Simulation summary

At the r²SCAN level, a 2D sheet of In$_{5}$GaSe$_{6}$ (remark: doubtful) shows an electron affinity (EA) of 4.30 eV.

According to PBEsol, a 2D sheet of Sn$_{2}$BiPCl$_{2}$ (remark: doubtful) has an electron affinity (EA) of 4.17 eV.

At the PBEsol level, a 2D sheet of ordered PtS$_{0.5}$Se$_{1.5}$ (+1.2% biaxial strain in its plane) (remark: doubtful) shows an electron affinity (EA) of 4.62 eV.

According to PBE, a 2D sheet of PtSe$_{2}$ has an electron affinity (EA) of 4.37 eV.